Calculated properties

According to r2SCAN, a (01-12) slab of HfAl2Ge2 in P-3m1, no. 164 has an E_vac − E_F of 4.13 eV.

According to r2SCAN, a (011) slab of WNiPd in Pmmn, no. 59 (no spin) has an E_vac − E_F of 4.93 eV.

According to r2SCAN, the (10-1) surface of AgCuO2 in C2/m has an E_vac − E_F of 5.61 eV.

According to PBEsol, a (001) slab of LaScGe in I4/mmm, no. 139 has an E_vac − E_F of 2.32 eV.

At the r²SCAN+rVV10 level, a (0001) slab of TiTa3S6 in P63/mcm, no. 193 shows an E_vac − E_F of 3.08 eV.

According to r2SCAN, a (110) slab of Ca3Ga2Te2O12 in I-42d, no. 122 has an E_vac − E_F of 6.00 eV.

According to r2SCAN, a (10-12) slab of AlZr3N2 in P63/mmc, no. 194 has an E_vac − E_F of 3.26 eV.

At the r²SCAN+rVV10 level, a (010) slab of RbCoSe2 in C2/c, no. 15 shows an E_vac − E_F of 4.09 eV.

At the r2SCAN level, a (310) slab of YCu4Al8 in I4/mmm, no. 139 shows an E_vac − E_F of 4.24 eV.

At the r2SCAN level, a (111) slab of LiMgAl2 in I4/mmm, no. 139 shows an E_vac − E_F of 3.83 eV.

At the r2SCAN level, a (10-10) slab of TaNb2Ga2C2 in P63/mmc, no. 194 shows an E_vac − E_F of 3.93 eV.

At the r2SCAN level, a (001) slab of NbMoN3 in Cmcm, no. 63 shows an E_vac − E_F of 4.29 eV.

At the r2SCAN level, a (001) slab of Zr5AgIn2 in I4/mcm, no. 140 shows an E_vac − E_F of 3.70 eV.

According to r2SCAN, a (10-11) slab of Cu11As in P-3m1, no. 164 has an E_vac − E_F of 4.54 eV.

According to r2SCAN, a (11-20) slab of Ni2Al2Si in P-3m1, no. 164 (no spin) has an E_vac − E_F of 4.79 eV.

According to r2SCAN, a (112) slab of HfNbAl2 in I4/mmm, no. 139 has an E_vac − E_F of 4.42 eV.

According to r2SCAN, a (100) slab of Mg2Cu in Fddd, no. 70 has an E_vac − E_F of 3.83 eV.

According to r2SCAN, a (001) slab of K2Sc12Ge3P2S10 in C2/m, no. 12 has an E_vac − E_F of 0.97 eV.

At the r2SCAN level, the (001) surface of Cu2Au5In in I4/mmm shows an E_vac − E_F of 4.69 eV.

According to r2SCAN, a (10-11) slab of Ac2CuGa3 in P6/mmm, no. 191 has an E_vac − E_F of 3.04 eV.

According to r2SCAN, the (210) surface of FeNiAl2 in Fm-3m has an E_vac − E_F of 4.33 eV.

According to r2SCAN, a (102) slab of TcP in Pnma, no. 62 has an E_vac − E_F of 5.06 eV.

According to r2SCAN, a (0001) slab of KTh2Te3 in P-3m1, no. 164 has an E_vac − E_F of 1.33 eV.

According to PBEsol, a (10-12) slab of Y5Ge3C in P63/mcm, no. 193 has an E_vac − E_F of 3.38 eV.

At the r²SCAN+rVV10 level, a (10-10) slab of Hf2S in P63/mmc, no. 194 shows an E_vac − E_F of 4.13 eV.

According to r2SCAN, a (111) slab of Pt2B in Pnnm, no. 58 has an E_vac − E_F of 5.51 eV.

According to r²SCAN+rVV10, a (01-11) slab of In8Te in P-3m1, no. 164 has an E_vac − E_F of 4.04 eV.

At the r2SCAN level, a (0001) slab of NbRh3 in P63/mmc, no. 194 shows an E_vac − E_F of 4.97 eV.

According to r2SCAN, a (01-15) slab of CaHf2N2 in R-3m, no. 166 has an E_vac − E_F of 3.04 eV.

According to r2SCAN, the (14-50) surface of Y3Pt4 in R-3 has an E_vac − E_F of 3.63 eV.

At the r2SCAN level, a (001) slab of HfCo2Si2 in I4/mmm, no. 139 (no spin) shows an E_vac − E_F of 3.70 eV.

According to r2SCAN, a (100) slab of Au3Ge2P4 in C2/c, no. 15 has an E_vac − E_F of 4.63 eV.